Simulation summary

At the r²SCAN with HSE06 band edges level, Sn incorporated on the In sublattice (SnIn) in HfInCuS4 [Imma] (in the growth that favours it most) shows a defect formation enthalpy with the Fermi energy at midgap of -0.24 eV.